Computed values

Formula; Symmetry; Case; Method; Remark; Hole mass (harmonic mean over directions) [m_e]
YNbO4; Cmmm; external pressure of 2.5 GPa; DFT (PBE); -; 2.277
CuMnO2; P-1; at 4.5 GPa; DFT (PBE); doubtful; 3.631
TiGeO4; R-3m; -; DFT (r2SCAN); doubtful; 2.024
Y3Si6N11; P4bm; under biaxial strain of -1.5% in the (001) plane; GFN1-xTB (tight binding); doubtful; 5.725